With RPBE on r2SCAN geometries, we obtain for the In recoil in As2 Ga1 In1 (CuAu-type ordered zincblende, As_4 first-neighbour shell, 144 atoms, T = 0 K, direction [1 0.68 -0.52] at 62° to the closest bond, passing 1.3 Å from the As atom 4.7 Å ahead, one MD run with a 10.9 eV recoil) (remark: not checked against measurements) a stored defect energy after relaxation of 4.04 eV.